Calculated properties

[ωB97X-D3(BJ)] the gas-phase reaction Mo(MeCp)(CO)(NO) + cyclo[NHSiH2NHSiH2] → MoH(cyclo[NSiH2NHSiH2])(MeCp)(CO)(NO), second reactant: a molecular model of a silazane ring of two Si; surface modeled: silicon nitride: Mo Hirshfeld charge (product) = 0.50 e
[transition-state theory on PBE0-D3(BJ)] gas-phase reaction Ti(OMe)4 + H2S → Ti(OMe)3(SH) + MeOH (remark: not checked against measurements; the saddle lies below the separated products; the barrier from the reactants' complex may be much higher): common logarithm of the pseudo-unimolecular rate constant in s⁻¹ at 200 °C with the co-reactant at 100 Pa = -0.4, common logarithm of the pseudo-unimolecular rate constant in s⁻¹ at 300 °C with the co-reactant at 100 Pa = 0.1, common logarithm of the pseudo-unimolecular rate constant in s⁻¹ at 400 °C with the co-reactant at 100 Pa = 0.5
[r2SCAN+rVV10] bare Ru(0001), reaction Ru(dmbd)(CO)3 → Ru(dmbd)(CO)2* + CO* (Ru(dmbd)(CO)3 = tricarbonyl(2,3-dimethylbutadiene)ruthenium) at a full inhibitor layer of trimethoxy(propyl)silane (bound by Si(nPr)(OMe)3 → SiC6H15O3* + ½ H2; 1.9 per nm²), 1.57 nm² cell (remark: not checked against measurements; from a constrained structure, not a true saddle; the inhibitors move aside, over an unknown barrier; the top may be a constrained point on the way into the layer): ΔETS (vs. separated reactants) = 2.12 eV
[GGA-PBEsol] 3-atom titanium nucleus on clean WC(0001) (W-terminated), lowest-energy geometry found, no chemical reaction with the support (remark: the same calculation in r2SCAN+rVV10 missed its lab check): Eb = [n E_adatom/slab − E_cluster/slab − (n − 1) E_slab]/n = 0.40 eV, reaction energy for cluster(N) → cluster(N−1) + isolated adatom, all adsorbed = 1.00 eV, E_f/atom, referenced to the bulk metal = 0.25 eV, mean adsorption energy per atom relative to free atoms (positive = exothermic) = 5.57 eV
[CCSD(T)//PBE0-D3(BJ)] gas-phase reaction YCl2(NMe2) → YCl2 + NMe2 (remark: not checked against measurements): enthalpy of bond dissociation at 298 K = 374.0 kJ/mol
[PBEsol on rescaled r2SCAN geometries] RuSi (space group Pm-3m), free-standing 0.81 nm diameter [100] nanowire, 12 atoms per repeat, as Ru6Si6 (remark: functionals differ widely on its moments; its moments gain little, and may vanish with more k-points): density of states at the Fermi level = 0.879 states/(eV atom)
[r²SCAN] polar orthorhombic (Pca21) ZrO2 with Dy on 6.25% of the cation sites and compensating vacancies on 1.56% of the O sites, stress-free, one quasi-random Zr30Dy2O63 cell, single domain, axis 1 the long one and 3 along the polarization as counted from fluorite (remark: not checked against measurements): stiffness matrix element C44 = 80 GPa, stiffness matrix element C55 = 71 GPa, stiffness matrix element C66 = 106 GPa
[r²SCAN] nickel monosilicide (space group Pnma), Si on Ni's site paired with one Ni vacancy (remark: not checked against measurements; a lower path may exist): migration volume along a = 3.8 Å^3, ν0 (Vineyard), a-axis hop = 89 THz, imaginary mode frequency at the transition state (absolute value), hop along a = 2.2 THz
[PBEsol (partly with r2SCAN force constants) + T-matrix and Boltzmann transport] magnesia (space group Fm-3m), boron replacing magnesium, RTA at 300 K, 1×10²⁰ cm⁻³ defects in the -1 charge state, B displaced from the lattice site on relaxation, without phonon–carrier scattering (remark: the same calculation in r2SCAN missed its lab check on dopants that give free carriers; the defect's scattering is probably a little low): ν at 50% cumulative κL = 5.8 THz, mean free path below which phonons carry 50% of the heat = 23 nm
[r2SCAN + Landauer transport] nickel on the Al sublattice at the Σ3 (111)[1-10] symmetric tilt grain boundary in NiAl with the CsCl structure, 3.52 solute atoms/nm² (remark: this method missed its lab check on pure metals' clean boundaries; may not be converged): change in specific resistance relative to the clean grain boundary = 0.367 fΩ m², RA product = 1.07 fΩ m², R̄ = 53.5 %, Landauer conductance per unit area = 0.5015 ×10¹⁵ S/m²
[HISS] nitrogen substituting for oxygen in amorphous indium gallium zinc oxide (In:Ga:Zn = 2:1:2), oxygen position formerly bound to one zinc (1.96 Å) and three indium atoms (2.10, 2.18, 2.33 Å) (remark: a learned potential made the glass; not checked against measurements, and a related check on crystals missed; a single hole may be bound too weakly; one site in one model; may include the glass's own relaxation): Ec − ε(-/0) = 0.73 eV, ε(-/0) − Ev = 2.56 eV
[r2SCAN+rVV10] perovskite CaTiO3 with 5 Hf for Ti in 8 formula units, one quasi-random cell, stress-free, space group P1 (remark: not checked against measurements): Ti-site ECoN = 5.5, maximum displacement of titanium atoms from their ideal sites = 0.14 Å, average distance from Hf to its bonded neighbors = 2.068 Å, minimum first-shell bond length R_min of Hf = 2.041 Å, Hf-site ECoN = 6, maximum displacement of hafnium atoms from their ideal sites = 0.02 Å
[HSE06-D3(BJ)//r2SCAN+rVV10] beta-ZrF4 (100), reaction ZrH2* + F* + SiH4(g) → ZrH3* + SiH3F(g) at a top Zr atom (originally bonded to 6 F), surface area of 1.54 nm² per cell (remark: not checked against measurements): reaction energy of the ligand's uptake = 0.98 eV
[r2SCAN+rVV10] a free-standing (110) film of 6 cation layers cut from polar orthorhombic (Pca21) ZrO2, polar axis c, bare (remark: not checked against measurements; the k-mesh can miss a band edge): E_vac − E_CBM(bulk) averaged over both faces = 1.73 eV
[r2SCAN+rVV10] tricarbonyl(1,3-cyclohexadiene)ruthenium adsorbed on bare Co(0001), 1.19 intact molecules per nm²: E_def,surf = 0.49 eV, deformation energy of the adsorbate = 3.03 eV, adsorbate-slab interaction energy, excluding deformation energies = -6.33 eV, nonlocal dispersion component of E_ads = -1.06 eV
[HSE] rutile titania, oxygen vacancy, charge 0, spin 1, about C1 symmetry, nucleus: O with 3 Ti at 1.88 to 2.03 Å, 2.03 Å from the atom with the most spin: ¹⁷O principal hyperfine coupling constant (smallest in magnitude) = 0.31 MHz, ¹⁷O A-tensor eigenvalue of intermediate magnitude = 3.92 MHz, ¹⁷O HFC principal value Aii (greatest in magnitude) = 4.79 MHz, core spin-polarisation contribution to A_iso(¹⁷O) = -0.59 MHz
[transition-state theory on rev-vdW-DF2//r2SCAN+rVV10] clean Mo(110) surface, bis(cyclopentadienyl)dihydridomolybdenum adsorbed on a full inhibitor layer of (dimethylamino)trimethylsilane (bound by SiMe3(NMe2) → SiC5H14N* + ½ H2; 2.0 per nm²), surface cell area 1.54 nm², p = 10 Pa (remark: not checked against measurements; it binds more strongly between the inhibitors; rates may be too high at low temperature; with estimated vibrations): log10 of the equilibrium site occupancy (fraction of sites) by the intact molecule at 250 °C, neglecting reactions = -8.5
[harmonic transition-state theory on rev-vdW-DF2] CH2CHCHCO(a) → CHCHCHCO(a) + H(a) on the Rh(111) facet (remark: this method missed its lab check on barriers): log10 k_fwd (s⁻¹) at 200 °C = 8.3, log10 k_fwd (s⁻¹) at 300 °C = 9.1, log10 k_fwd (s⁻¹) at 400 °C = 9.7, base-10 logarithm of the per-site reverse rate constant in s⁻¹ at 300 °C and unit coverages = 8.0, log10 of the reaction probability per incident gas molecule at 300 °C = 0.0
[r²SCAN] 4H-carborundum (space group P6_3mc), phosphorus replacing silicon complexed with interstitial carbon, 4H polytype, charge -1, on the Si site with 4 C at 1.89 to 1.90 Å, atom: P with 4 C at 1.62 to 1.83 Å, part of the defect: ground-state q_Bader(P) = 2.46 e
[r2SCAN+rVV10] wurtzite Al0.75Sc0.25N with Ga on 8.33% of the cation sites, (0001) film at 0% biaxial strain, one quasi-random Al32Sc12Ga4N48 cell (remark: not checked against measurements): ε11^S (static, ⊥ c) = 9.20, ε33^S (static) = 11.97
[r2SCAN+rVV10] Cl on S's site in free-standing monolayer 2H-MoS2 (remark: such values missed their lab check): ε(0/+) − Ev = 1.15 eV, Ec − ε(0/+) = 0.61 eV, vacuum-referenced (+1/0) charge transition level = -5.01 eV, ε(-/0) − Ev = 2.01 eV, Ec − ε(-/0) = -0.24 eV, vacuum-referenced (0/-1) charge transition level = -4.15 eV
[collision-limit rate theory on r2SCAN-D4//ωB97X-D3(BJ)] formation of SiH2I and CH3I from SiH2I2 and CH3 via gas-phase abstraction (remark: no saddle was found, and the real rate may be far lower; a second search found a slower path, over a saddle): upper bound on log10 k_HPL at 100 °C (k in cm³/molecule/s) = -18.6, upper bound on log10 k_HPL at 200 °C (k in cm³/molecule/s) = -16.5, upper bound on log10 k_HPL at 300 °C (k in cm³/molecule/s) = -15.2, upper bound on log10 k_HPL at 400 °C (k in cm³/molecule/s) = -14.2
[RPBE on rescaled rev-vdW-DF2 geometries] Al-terminated γ-TiAl(110) with one Al atom replaced by In at a depth of 5.5 Å, planes indexed using the cell with four atoms (remark: the same calculation in rev-vdW-DF2 missed its lab check on pure metals): substitution energy of In for Al (In referenced to gas-phase InH3 minus 3/2 H2, Al to solid Al) = -0.99 eV
[rev-vdW-DF2//r2SCAN+rVV10] α-cristobalite SiO2(101) with 4.9 F per nm², etch step (*O)3SiF + HF(g) → (*O)2SiF2 + *OH (HF breaking the Si-O back bond), 1.63 nm² cell (remark: not checked against measurements): ΔE_ads prior to reaction (< 0 when bound) = -0.19 eV, reaction energy from separated reactants to product = 0.20 eV, energy of reaction from isolated reactants to product at the most favorable site sampled = -0.30 eV
[HSE] β-trisilicon tetranitride (space group P6_3/m), boron replacing silicon complexed with boron replacing silicon, minimum-energy configuration at every charge state (remark: the pair may not be bound; its two charges lie on unlike sites or axes; not checked against measurements): ε(2-/-) − Ev = 1.91 eV, pressure coefficient of the (-1/-2) transition level relative to the valence band maximum = -2 meV/GPa, d(EC − ET)/dp, -1/-2 level = 16 meV/GPa
[HSE06 on r2SCAN geometries] amorphous In-Zn mixed oxide with a molar In-to-Zn ratio of 1:1, H atom (neighbours Zn at 1.59 Å (which has 3 O), Zn at 1.78 Å (3 O); nearest O at 2.58 and 2.63 Å) at an O vacancy holding one H (charge -1; as H on metal; the missing O was bonded to 2 In and 1 Zn; nearest metals In at 1.6 Å, In at 1.8 Å, Zn at 2.3 Å, In at 3.2 Å and In at 3.3 Å) (remark: such values missed their lab check, which had only other elements; a learned potential made the glass; the structure isn't a minimum in HSE06; it may ionize in a larger cell; metals trap two of the electrons, and in HSE06 such forms are almost never as stable as charge +1): ²H C_Q = 0.055 MHz, η (EFG) = 0.61
[DD-PBE0 on r2SCAN geometries] interstitial Cu in amorphous Si3N4, ground-state site in each structural model, averaged over models (remark: not checked against measurements; a learned potential made the glass; the guest binds to a flaw of the glass in some cells; an electronic state is unsure): ε(+/2+) − Ev = 0.64 eV
[ωB97X-D3(BJ)] gaseous ZrCl3(O2CH), name: trichloro(formato)zirconium: Hirshfeld charge of the zirconium atom = 0.69 e, lowest Hirshfeld (stockholder) charge at any one chlorine centre = -0.19 e, highest Hirshfeld charge on any Cl atom = -0.17 e, Hirshfeld charge on the formato ligand = -0.17 e
[r2SCAN-D4//ωB97X-D3(BJ)] dissociation of gaseous CF3CF2CHF2 into CHF2CF2 and CF3, parent molecule: 1,1,1,2,2,3,3-heptafluoropropane (remark: not checked against measurements): bond cleavage energy at 0 K = 3.63 eV
[ωB97M-V//r2SCAN+rVV10] SnMe(NMe2)3 adsorbed on hydroxylated α-Al2O3(0001), with 15.3 bridging OH per nm², 0.73 intact molecules per nm² (remark: not checked against measurements): energy of adsorption, negative when adsorption is favorable = -1.17 eV
[r2SCAN-D4//ωB97X-D3(BJ)] the gas-phase ion-pair formation e⁻ + Mg(O2CH) → Mg⁺ + O2CH⁻ + e⁻ (remark: not checked against measurements): 0 K thermochemical threshold energy = 7.87 eV
[RPBE ΔSCF on r2SCAN+rVV10 geometries] clean RuAl(110), C atom (bonded to 3 H and C) of intact adsorbed acetic acid, adsorbed at an areal density of 1.00/nm² (remark: its lab check passed, but had no case like this): binding energy Eb of the carbon 1s level with respect to the Fermi energy after calibration to one experimental line = 285.10 eV